Task: estimate the rev-vdW-DF2 result for tetragonal PbZnSiSe4 [I-4].
Answer: harmonic mean of the directional hole effective masses 0.710 m₀

Q: What does GGA-PBEsol give for a 2D sheet of Al2NCl (in-plane strain: +0.75%, biaxial)?
A: The VBM depth below vacuum is 5.40 eV.

Task: estimate the AM05 result for tetragonal TaMoC2 [P4/mmm] (uniaxial strain ∥ [110]: +2%).
Answer: volume per atom 10.7 A^3/atom

Q: What does SevenNet-0 (machine-learned potential) give for HfZrTiN3 [Imm2]?
A: The formation energy is -1.76 eV per atom.